First-principles data

Li2N4PV (space group I-4)
functional: DFT (r2SCAN)
field gradient Vzz (N): 2.92 ×10²¹ V/m²
field gradient's asymmetry (N): 0.17
quadrupole coupling size (N): 1.44 MHz
highest NQR line (N): 1.14 MHz